formula  space group  system  theory  remark  result
InAuSb2  P3m1  -  DFT-LDA  -  DOS near E$_{F}$ (about ±0.2 eV) 0.522 states/eV per atom; ⟨v$_{F}$⟩ 6.597 10⁵ m/s
orthorhombic Ti$_{3}$NbC$_{2}$N$_{2}$  Pmm2, orthorhombic  -  HSE06 hybrid DFT  -  DOS near E$_{F}$ (about ±0.2 eV) 0.177 states/eV per atom; spin polarization P close to the Fermi level -18.63 %; largest local magnetic moment (spin contribution) 0.597 μ_B
trigonal LaYGa$_{2}$Si$_{2}$  P$\bar{3}$m1, trigonal  -  BLYP  -  DOS near E$_{F}$ (about ±0.2 eV) 0.236 states/eV per atom
rhombohedral LaNi$_{2}$Mg  R$\bar{3}$m, rhombohedral  on the lattice of LaNi2In  WC+SOC  -  DOS near E$_{F}$ (about ±0.2 eV) 0.665 states/eV per atom; ⟨v$_{F}$⟩ 3.328 10⁵ m/s
monoclinic ordered Nb$_{0.4}$Ta$_{0.6}$  C2/m, monoclinic  -  OFR2  -  DOS near E$_{F}$ (about ±0.2 eV) 1.413 states/eV per atom
tetragonal Nb$_{5}$Mo  P4/mmm, tetragonal  -  r2SCAN meta-GGA  -  DOS near E$_{F}$ (about ±0.2 eV) 1.134 states/eV per atom
LaScPt2Zn  I-4m2  -  HSEsol  -  DOS near E$_{F}$ (about ±0.2 eV) 0.500 states/eV per atom
NiAu2In  P4/mmm  -  HSE06 hybrid DFT  -  DOS near E$_{F}$ (about ±0.2 eV) 0.413 states/eV per atom; ⟨v$_{F}$⟩ 7.348 10⁵ m/s
tetragonal IrSe$_{2}$  P4$_{2}$/mnm, tetragonal  -  rev-vdW-DF2  -  DOS near E$_{F}$ (about ±0.2 eV) 1.151 states/eV per atom
NiAs-type IrSn  -  -  DFT-LDA  -  DOS near E$_{F}$ (about ±0.2 eV) 0.377 states/eV per atom; ⟨v$_{F}$⟩ 8.226 10⁵ m/s
B19 VPt  Pmma  -  DFT-LDA  doubtful: the average over energy may be far from the value at the Fermi level itself, and can even change the other way  DOS near E$_{F}$ (about ±0.2 eV) 0.929 states/eV per atom
rhombohedral Sr$_{2}$Ir$_{3}$Rh  R$\bar{3}$m, rhombohedral  -  HSE06 hybrid DFT  -  DOS near E$_{F}$ (about ±0.2 eV) 0.599 states/eV per atom